Computed values

| Formula | Case | Theory | Remark | Shortest Sn–Se bond length, q = +4 [Å] | Magnitude of the Sn displacement from its lattice site for defect charge +4 [Å] | Shortest Sn–Se bond length, q = 0 [Å] | Magnitude of the Sn displacement from its lattice site for defect charge 0 [Å] | Shortest Sn–Bi bond length, q = -1 [Å] | Magnitude of the Sn displacement from its lattice site for defect charge -1 [Å] |
|---|---|---|---|---|---|---|---|---|---|
| paraguanajuatite (Bi2Se3) | Se-site Sn (Sn_Se), substitutional on Wyckoff letter c (multiplicity 6), bismuth coordination number 3, mean neighbour distance 2.85 Å | HSE06 | this charge state isn't settled | 2.67 | 1.37 | 2.72 | 0.62 | 3.01 | 0.57 |